Computed values

| Crystal | Symmetry | Case | Theory | Crystal density [g/cm3] | E_coh [eV atom⁻¹] | Total DOS at the Fermi energy [per eV per atom] |
|---|---|---|---|---|---|---|
| orthorhombic AsFeHf | Pnma, no. 62 | non-spin-polarized | r²SCAN | 11.68 | 5.21 | 0.765 |